First-principles data

[revTPSS] B₄AlNSb₄ in Cm, neutral Li in an interstitial position (Liᵢ), 30-site supercell, all Δμ = 0 relative to the elemental phases (remark: doubtful: it includes the strain energy of another functional's geometry): defect formation energy = 0.00 eV
[PBE+D3(BJ)] Sn2Si3Ge5 in Cm, neutral Si vacancy (next to 4 Ge), 30-atom cell, from the pure elements (remark: doubtful: it includes the strain energy of another functional's geometry): defect formation energy = 1.98 eV
[PET-OMat-S (machine-learned potential)] TiP-type HfP, neutral Hf monovacancy (V_{Hf}), 32-atom host supercell, Hf-rich regime: defect formation energy = 3.04 eV
[PBEsol] InGaSe2, neutral Se vacancy (next to 3 In) in a sheet, under +2% of biaxial strain in its plane, 36-atom cell, from the pure elements: defect formation energy = 2.06 eV
[PBE] SiGe in P1, neutral Si monovacancy (V_{Si}) (site 4 of 4), 32-atom host supercell, Ge-rich regime: defect formation energy = 2.76 eV
[PBE+D3(BJ)] W3MoSSe7 in P3m1, neutral Se-on-W antisite (site 2 of 3), 36-atom cell, from the pure elements: defect formation energy = 4.93 eV
[PET-OMAD-S (machine-learned potential)] HfSeTe in P3m1, neutral Se monovacancy (V_{Se}) (site 3 of 3), 36-site supercell, all Δμ = 0 relative to the elemental phases (remark: doubtful: it includes the strain energy of another functional's geometry): defect formation energy = 3.68 eV
[MACE-MPA-0 (machine-learned potential)] InGaAl₂N₄ in Pm, neutral In monovacancy (V_{In}), 32-site supercell, all Δμ = 0 relative to the elemental phases: defect formation energy = 5.10 eV
[MACE-MPA-0+D3(BJ) (machine-learned potential)] SnSiO₄ in Cmmm, neutral Si monovacancy (V_{Si}), +0.8% biaxial strain in the (001) plane ({001} in the parent tetragonal cell), 24-atom supercell, referenced to the pure elements: defect formation energy = 13.44 eV
[PET-MAD-S 1.6 (machine-learned potential)] ZrPtSi in Pnma, neutral Pt monovacancy (V_{Pt}), 24-site supercell, all Δμ = 0 relative to the elemental phases: defect formation energy = 2.98 eV
[LDA] Ga₃AlAs₂Sb₂ in P3m1, neutral Sb monovacancy (V_{Sb}) (site 2 of 2), 32-site supercell, all Δμ = 0 relative to the elemental phases: defect formation energy = 2.29 eV
[PBE] TiTaAlC in P3̄m1, neutral Ta monovacancy (V_{Ta}), 32-site supercell, all Δμ = 0 relative to the elemental phases (remark: doubtful: it includes the strain energy of another functional's geometry): defect formation energy = 3.86 eV
[rev-vdW-DF2] WTiSe₂Te₂ in P3m1, neutral antisite W on the Ti sublattice (W_{Ti}), 24-site supercell, all Δμ = 0 relative to the elemental phases: defect formation energy = 2.01 eV
[PBEsol] Ge₆Si₅C in P3m1, neutral Si monovacancy (V_{Si}) (site 5 of 5), 36-site supercell, all Δμ = 0 relative to the elemental phases: defect formation energy = 2.81 eV
[PBEsol] PtPdSi in Amm2, neutral antisite Pd on the Si sublattice (Pd_{Si}) (next to 4 Pd and 5 Pt), 36-site supercell, all Δμ = 0 relative to the elemental phases: defect formation energy = 2.85 eV
[PBEsol] Ta₃Nb₂VN₆ in P3, neutral Nb monovacancy (v_{Nb}) (6-fold site), 36-site supercell, all Δμ = 0 relative to the elemental phases (remark: doubtful: it includes the strain energy of another functional's geometry): defect formation energy = 5.10 eV
[LDA] InGaAlSb₃ in P3m1, neutral Sb monovacancy (V_{Sb}) (next to 3 Ga and 1 In), 24-site supercell, all Δμ = 0 relative to the elemental phases (remark: doubtful: it includes the strain energy of another functional's geometry): defect formation energy = 2.78 eV
[optB86b-vdW] SnPbGe₂Se₄ in Pm, neutral Cu in an interstitial position (Cuᵢ), 32-site supercell, all Δμ = 0 relative to the elemental phases (remark: doubtful: it includes the strain energy of another functional's geometry): defect formation energy = 0.71 eV
[PBE] SrMgSe2 in R-3m, neutral Mg vacancy, under -1.5% of biaxial strain in the (0001) plane ({111} on the underlying cubic axes), 28-atom cell, from the pure elements (remark: doubtful: it includes the strain energy of another functional's geometry): defect formation energy = 4.86 eV
[PBEsol] BAlP₂ in R3m, neutral antisite B on the Al sublattice (B_{Al}), 28-site supercell, all Δμ = 0 relative to the elemental phases: defect formation energy = 0.04 eV
[r²SCAN] Ge₃Si₃N₈ in C2, neutral N monovacancy (V_{N}) (site 3 of 4), 28-site supercell, all Δμ = 0 relative to the elemental phases (remark: doubtful): defect formation energy = 4.65 eV
[PBE] rock-salt ZrN in Fm-3m, neutral O interstitial, 32-atom cell, Zr-rich: defect formation energy = -0.13 eV
[PET-OMat-S+D3(BJ) (machine-learned potential)] Sb₆SeTe₈ in P1, neutral Sb monovacancy (V_{Sb}) (site 4 of 6), 30-site supercell, all Δμ = 0 relative to the elemental phases: defect formation energy = 1.30 eV
[r²SCAN+D3(BJ)] Hf₂SSe₂Te in P3m1, neutral Te self-interstitial (Teᵢ), 24-site supercell, all Δμ = 0 relative to the elemental phases: defect formation energy = 2.73 eV
[r²SCAN] Heusler TiNi₂Al, neutral Ti monovacancy (V_{Ti}), 32-site supercell, all Δμ = 0 relative to the elemental phases: defect formation energy = 2.89 eV
[rev-vdW-DF2] orthorhombic SiSe₂, neutral Si monovacancy (V_{Si}), 36-atom supercell at +1.5% equibiaxial strain parallel to (100), Se-rich growth conditions: defect formation energy = 2.26 eV
[PBEsol] CsScBr₂Cl in Cmmm, neutral Cs monovacancy (V_{Cs}), biaxially strained by +2.25% in the (110) plane, supercell of 30 atoms, pure-element chemical potentials: defect formation energy = 1.25 eV
[TPSS] Li2TaNbO6 in R3, neutral Nb-on-Ta antisite, 40-atom cell, from the pure elements (remark: doubtful: it includes the strain energy of another functional's geometry): defect formation energy = 0.54 eV
[PBE] KMgAs in Pmmn, neutral K monovacancy (V_{K}), (100) biaxial strain ε = -3% (indexed on the ordered crystal's axes), 24 atoms per cell, elemental reference states: defect formation energy = 1.67 eV
[PBEsol] CGeSi₁₄ in P4̄m2, neutral O in an interstitial position (Oᵢ), 32-site supercell, all Δμ = 0 relative to the elemental phases: defect formation energy = -2.97 eV
[PBEsol] Hf₂ZrNbO₈ in Amm2, neutral Hf monovacancy (V_{Hf}), 24-site supercell, all Δμ = 0 relative to the elemental phases: defect formation energy = 9.17 eV
[PBEsol] Mg₅ZnO₆ in P31m, neutral O monovacancy (V_{O}) (site 2 of 3), 36-site supercell, all Δμ = 0 relative to the elemental phases: defect formation energy = 6.22 eV